Computed values

r2SCAN predicts that Fr3YAs2O8 [P-3m1] has a theoretical E_gap of 4.54 eV.
r2SCAN+rVV10 predicts that Bi3SnPt [C2/m] has a mean Pt Bader volume of 24.4 Å^3, a mean Sn Bader volume of 26.3 Å^3 and a mean Bi Bader volume of 30.8 Å^3.
r2SCAN predicts that Ga3Zr5Sc [P6_3/mcm] has a Drude plasma energy ħΩ_p of 3.41 eV, a square root of the mean-square Fermi velocity of 3.42 ×10⁵ m/s, a ρ0λ product of 15.6 ×10⁻¹⁶ Ω m², a plasma frequency along the direction where it is lowest of 2.36 eV, a largest principal plasma frequency of 4.87 eV and a ρλ product along the best axis of 7.84 ×10⁻¹⁶ Ω m².
r2SCAN with spin–orbit coupling gives Ac2GeMoO8 [I-4] a valence-band spin splitting Δv of 0.00 meV, a magnitude of the conduction-band spin splitting of 6 meV and a conduction-band spin-splitting coefficient α of 0.06 eV Å.
r2SCAN gives Al2Cu4Zr3 [C2/m] a theoretical E_gap of 0.00 eV.
r2SCAN+rVV10 predicts that C14H11NO [P21] has an electron effective mass of 3.80 m_e.
r2SCAN gives PtNiTiMg [F-43m] a formation enthalpy of -0.64 eV atom⁻¹.
r2SCAN+rVV10 predicts that the 119Sn Mössbauer spectrum of Fr3Sn2Br9 [P-3m1] has a Sn Mössbauer shift δ (w.r.t. CaSnO3 or SnO2) of 2.46 mm/s, a tin quadrupole splitting Δ of 0.27 mm/s, a Vzz(Sn) of -3.21 ×10²¹ V/m² and an EFG asymmetry parameter η at the Sn site of 0.00.
r2SCAN+rVV10 gives GaIn4AgSe8 [P-42m] a hull distance of 11 meV atom⁻¹, an E_coh per atom of 3.37 eV atom⁻¹ and a mass density of 5.44 g/cm^3.
r2SCAN predicts that Ta4AlSe8 [F-43m] has a real part of the dielectric constant at a wavelength of 633 nm of 11 and an ε″(633 nm) of 7.6.
r2SCAN gives In4Pd2Rh [I4/mmm] an atomic volume of 19.1 Å³ per atom.
r2SCAN+rVV10 predicts that Bi2Na2KCs3 [P3m1] has an electron effective mass of 0.14 m_e.